Computed values

Crystal & Symmetry & Theory & n$_i$ at 900 K [per cm³] \\
\hline
Ba$_2$SrCaTe$_4$ & #10 & r2SCAN with spin–orbit coupling & 2.7e+15 \\